compound  space group  system  functional  remark  energy relative to the I4̄m2 phase [meV/atom]
TiGeO₄  Cmmm  -  DFT-LDA  doubtful: it includes the strain energy of another functional's geometry  -47.57
aluminum orthoniobate (AlNbO₄)  I4̄m2  Imm2 starting structure  DFT-LDA  doubtful: it includes the strain energy of another functional's geometry  0.01